BaPt2Sb2 (C2/m, monoclinic)
functional: r2SCAN meta-GGA
plasma frequency: 3.96 eV
rms electron group velocity at EF: 5.49 ×10⁵ m/s
ρ0λ product: 18.9 ×10⁻¹⁶ Ω m²
smallest principal plasma frequency: 2.38 eV
maximum plasma frequency: 4.57 eV
product of resistivity and electron mean free path along the most favourable axis: 13.7 ×10⁻¹⁶ Ω m²

LiScAgIn (F-43m, cubic)
functional: r2SCAN meta-GGA
plasma frequency: 1.10 eV
rms electron group velocity at EF: 2.41 ×10⁵ m/s
ρ0λ product: 102 ×10⁻¹⁶ Ω m²

Ba5In6 (P-6m2)
functional: r2SCAN meta-GGA
plasma frequency: 1.99 eV
rms electron group velocity at EF: 3.14 ×10⁵ m/s
ρ0λ product: 43.1 ×10⁻¹⁶ Ω m²
smallest principal plasma frequency: 1.96 eV
maximum plasma frequency: 2.04 eV
product of resistivity and electron mean free path along the most favourable axis: 42.2 ×10⁻¹⁶ Ω m²

NiIr5 (Amm2, orthorhombic)
functional: r2SCAN meta-GGA
plasma frequency: 5.07 eV
rms electron group velocity at EF: 3.59 ×10⁵ m/s
ρ0λ product: 7.76 ×10⁻¹⁶ Ω m²
smallest principal plasma frequency: 3.83 eV
maximum plasma frequency: 6.27 eV
product of resistivity and electron mean free path along the most favourable axis: 5.45 ×10⁻¹⁶ Ω m²